First-principles data

r²SCAN gives an O atom (bonded to 3 Ga; 1.71 Å from the defect) at interstitial H (charge +1; as a hydroxyl; nearest metals Ga at 2.3 Å, Ga at 2.6 Å, In at 2.7 Å, Ga at 2.9 Å and Ga at 3.1 Å) in amorphous InGaZnO4 of low density (4.75 g/cm³) (remark: such values missed their lab check; a learned potential made the glass; includes a lasting rearrangement of the glass) a C_Q (e²qQ/h) of ¹⁷O of 4.48 MHz and an EFG tensor asymmetry of 0.74.